Q: What does r2SCAN+rVV10 give for VWSiGe [Pmm2] (remark: doubtful: it includes the strain energy of another functional's geometry)?
A: The energy of formation is 0.0 eV/atom.